Calculated properties

* BiF$_3$ (bismuth fluoride) (P-3c1, no. 165), (0001) slab, 10.7 Å thick film: HSE06 ionization potential 9.2 eV
* Ca$_2$TaIr$_4$Si$_3$ (P-4m2, no. 115), neutral vacancy on the silicon sublattice (V$_\text{Si}$) (4-fold site), 30-atom supercell: PBEsol N(E) within ~0.4 eV of E$_F$ 0.446 states/eV per atom
* LaRhIn (P31m): mTASK N(E) within ~0.4 eV of E$_F$ 0.632 states/eV per atom
* Cs2Li3Br5 (C2/m), (010) surface, 6.5 Å film: HSE06 EA 1.4 eV